First-principles data

Crystal & Space group & Case & Theory & Remark & Result \\
\hline
Co-Pt compound CoPt$_{3}$ & I4/mmm & (100)-oriented surface, 3.8 Å thick film & BEEF-vdW & - & electronic density of states near the Fermi level (within about 0.2 eV) 1.553 states/eV per atom; spin polarization ratio near the Fermi energy -49.94 %; maximum atom-resolved spin moment 2.117 μ_B \\
HfTaSe2Te2 & Cm & sheet, 2 layers & optB86b-vdW & - & electronic density of states near the Fermi level (within about 0.2 eV) 0.490 states/eV per atom \\
Pd-Ni-Sn compound Pd$_{2}$NiSn$_{4}$ & R$\bar{3}$m & (10$\bar{1}$1)-oriented surface, 10.8 Å thick film & PBEsol & - & electronic density of states near the Fermi level (within about 0.2 eV) 0.497 states/eV per atom \\
Ta-W-Mo compound Ta$_{5}$WMo$_{4}$ & P4/mmm & (110)-oriented surface, 9.0 Å thick film & HISS & doubtful & electronic density of states near the Fermi level (within about 0.2 eV) 0.506 states/eV per atom \\
Ag4Zn2Ga5 & C2/m & (001) surface, 12.6 Å film & PBEsol & doubtful & electronic density of states near the Fermi level (within about 0.2 eV) 0.305 states/eV per atom \\
Pt-Ni compound Pt$_{5}$Ni & P$\bar{6}$2m & (10$\bar{1}$0)-oriented surface, 16.3 Å thick film & HSE06 & doubtful: the cells may be in different spin or electronic states, so their differences needn't come from the stated change & electronic density of states near the Fermi level (within about 0.2 eV) 0.538 states/eV per atom; spin polarization ratio near the Fermi energy -41.38 %; maximum atom-resolved spin moment 1.470 μ_B \\
Ir-Ni compound IrNi$_{4}$ & I4/m & - & r2SCAN & - & electronic density of states near the Fermi level (within about 0.2 eV) 1.196 states/eV per atom; spin polarization ratio near the Fermi energy -55.13 %; maximum atom-resolved spin moment 0.785 μ_B \\
Fe$_{8}$Al$_{2}$Si (iron aluminum silicide) & C2/m & (001)-oriented surface, 5.3 Å thick film & PBEsol & - & electronic density of states near the Fermi level (within about 0.2 eV) 0.782 states/eV per atom; spin polarization ratio near the Fermi energy -29.33 %; maximum atom-resolved spin moment 2.792 μ_B \\
Co-Pt-Ni compound Co$_{2}$PtNi$_{2}$ & R$\bar{3}$m & (10$\bar{1}$1)-oriented surface, 8.9 Å thick film & LDA & - & electronic density of states near the Fermi level (within about 0.2 eV) 1.422 states/eV per atom; spin polarization ratio near the Fermi energy -72.76 %; maximum atom-resolved spin moment 1.932 μ_B \\
Nb-Ru-Rh-Al compound NbRuRhAl & P4mm & (110)-oriented surface, 6.3 Å thick film & vdW-DF3-opt2 & - & electronic density of states near the Fermi level (within about 0.2 eV) 0.598 states/eV per atom \\
La-Pt-Al compound LaPt$_{3}$Al$_{2}$ & Cmcm & (110)-oriented surface, 6.3 Å thick film & rev-vdW-DF2 & - & electronic density of states near the Fermi level (within about 0.2 eV) 0.589 states/eV per atom \\
Ca-Rh-Cu compound Ca$_{3}$RhCu & Pmmn & - & HISS & doubtful & electronic density of states near the Fermi level (within about 0.2 eV) 0.467 states/eV per atom \\